Simulation summary

low-density non-crystalline InGaZnO4 (mass density 5.53 g/cm³), Ga atom (bonded to 4 O; 3.84 Å from the defect) at interstitial H (charge -1; as H on metal; nearest metals Ga at 1.7 Å, Zn at 1.8 Å, Zn at 2.1 Å, Zn at 3.3 Å and Ga at 3.7 Å); LAK on r²SCAN geometries (remark: such values missed their lab check; a learned potential made the glass; usually not the lowest form at this charge; includes a lasting rearrangement of the glass); ⁷¹Ga C_Q 20.7 MHz